DFT results

TiZrO4 (P2/c); PBE; mean distance from Zr to its 6 nearest neighbours: 2.095 Å